Computed values

Calculations on ordered Ge0.25Si0.75 (P-4m2) with PBEsol yield an elastic Debye temperature of 520.5 K.
Calculations on Al2TaTi (P4/mmm) with PBEsol yield an elastic Debye temperature of 416.7 K.
Calculations on WTaCSi (P3m1) with PBEsol yield an elastic Debye temperature of 430.0 K.
With PBEsol, we obtain for ScRu (Pm-3m) (on the lattice of TiRu) an elastic Debye temperature of 435.8 K.
Calculations on Ba2SeO (P4/mmm) with PBEsol yield an elastic Debye temperature of 248.2 K.
With PBEsol, we obtain for Ca2AsI (R-3m) an elastic Debye temperature of 246.9 K.
Calculations on VAs (P63/mmc) with PBEsol yield an elastic Debye temperature of 480.4 K.
With PBEsol, we obtain for ordered Cs0.75Li0.25F (Pm-3m) an elastic Debye temperature of 197.2 K.
Calculations on TiO (P63/mmc) with PBEsol yield an elastic Debye temperature of 873.8 K. Experiment gives TiO (phase not stated) a Debye temperature of 436 K (calorimetric, from heat capacity near 40 K, apparently counted per formula unit rather than per atom).
With PBEsol, we obtain for Ca3PbS4 (Pm-3m) an elastic Debye temperature of 350.1 K.
Calculations on K2HBr (P4/mmm) with PBEsol yield an elastic Debye temperature of 214.3 K.
Calculations on AlB2-type VB2 (P6/mmm) with PBEsol yield an elastic Debye temperature of 1167 K. Measurements on it find a Debye temperature of 850 K (calorimetric, low-temperature specific heat).
With r2SCAN, we obtain for Hf2CO (P-3m1) an elastic Debye temperature of 447.8 K.
Calculations on rock salt LaS (Fm-3m) with LDA yield an elastic Debye temperature of 317.1 K. In the lab, LaS (Fm-3m) shows a Debye temperature of 276 K (NaCl type, calorimetric, from specific heat at helium temperatures).
With PBEsol, we obtain for BeLiSb (P4/nmm) an elastic Debye temperature of 293.6 K.
Calculations on AlRuWTi (F-43m) with PBEsol yield an elastic Debye temperature of 343.2 K.
With PBE, we obtain for B2 CdSr an elastic Debye temperature of 183.4 K.
With r2SCAN, we obtain for TaHfC2 (P4/mmm) an elastic Debye temperature of 583.0 K.
Calculations on ZnTeO4 (P2/c) with PBEsol yield an elastic Debye temperature of 463.5 K.
With PBEsol, we obtain for ZrHfCO (P4/mmm) an elastic Debye temperature of 521.5 K.
Calculations on CuPt-ordered In0.5Al0.5P with PBEsol yield an elastic Debye temperature of 374.7 K.
With PBEsol, we obtain for Ga2Y (P6/mmm) an elastic Debye temperature of 371.3 K.
Calculations on AlBNAs (R3m) (under biaxial strain of -1% in the (0001) plane) with PBEsol yield an elastic Debye temperature of 704.6 K.
With PBEsol, we obtain for ordered AlAs0.75Sb0.25 (P3m1) an elastic Debye temperature of 342.3 K and a hole mass (harmonic mean over directions) of 0.260 m_e.
Calculations on TiAgGa2 (P4/mmm) with PBEsol yield an elastic Debye temperature of 355.8 K.
With PBEsol, we obtain for AgRhCu2 (P3m1) an elastic Debye temperature of 336.1 K.
Calculations on B3N2P (I-4m2) with PBEsol yield an elastic Debye temperature of 1453 K.
Calculations on WTaC (P3m1) with PBEsol yield an elastic Debye temperature of 465.2 K.
Calculations on hexagonal Li3P (P63/mmc) with PBEsol yield an elastic Debye temperature of 659.9 K.
With PBEsol, we obtain for Cd2BeSe3 (I-4m2) an elastic Debye temperature of 227.1 K.
With r2SCAN, we obtain for ZrScN2 (Pmmn) (2 + 2 superlattice) an elastic Debye temperature of 801.0 K.
Calculations on NiRuAl2 (P4/mmm) with LDA yield an elastic Debye temperature of 576.9 K.